compound  symmetry  method  remark  me* [mₑ]
In2BiSbS4  P2/m  HISS  doubtful: the gap is so narrow that the bands may be inverted  0.11
Cd4MgTe5  R3m  r2SCAN meta-GGA  -  0.11
Mg2ZnIn2Se6  P1  r2SCAN meta-GGA  -  0.19
Li₂TlPO₄  I-42m  DFT-LDA  -  0.72
Cs2Na3LiAs2  Pm  SG4  doubtful: the gap is so narrow that the bands may be inverted  0.10
Sr2Au2SSeF2  P4mm  DFT (PBEsol)  doubtful: the gap is so narrow that the bands may be inverted  0.18
MgScGaO₄  Imma  DFT (PBEsol)  -  0.40
Li₂MgTiSe₄  P2/m  HSE06 hybrid DFT  -  0.45
AlSnTe₃  P-31m  DFT-LDA  -  0.09
KRb3Pd2O4  Cm  r2SCAN+D3(BJ)  -  2.32
Ba₃BSbO₃  P6₃/mmc  DFT (PBEsol)  -  0.85
Gd₃GaO₆  R3  AM05+U+SOC  -  0.42
CuAlSSe  Cc  DFT-LDA  -  0.16
BaSrCa₂O₂Se₂  P3m1  r2SCAN meta-GGA  -  0.36
GaAl₄N₅  Imm2  SG4  doubtful  0.37
Zn₅S₄Te  I-4m2  DFT (PBEsol)  -  0.15
CdBe2S2Se  C222  GLLB-SC  -  0.30
MgY2O4  Cmce  optB88-vdW  -  1.11
Cu₄SnGeS₆  Cm  HSE06 hybrid DFT  -  0.17
GaAl₂B₂As₅  R3m  TPSS  -  0.22
PbWO₅  Cm  AM05  -  0.59
KAsTe₂  R3m  TPSS  -  0.12
BaCa₂SrNb₂O₉  P-3m1  EV93  -  0.98
RbAlO2  I-42d  mBEEF  -  0.42
Sn₄S₆TeSe  P3m1  r2SCAN meta-GGA  -  0.42
NaKAuAs  Ama2  r2SCAN+SOC  -  0.30
MgLu₂O₄  Fd-3m  r2SCAN meta-GGA  -  0.41
SrAg₂S₂  I4/mmm  WC  -  0.14
InAsO4  I41/a  WC  -  0.17
Fr₃ScF₆  I4/m  r2SCAN+D3(BJ)  -  0.40
In₂Ga₂STe₃  Pm  MGGAC  doubtful  0.38
Pb₃Zn₂STe₄  Cm  r2SCAN+SOC  -  0.35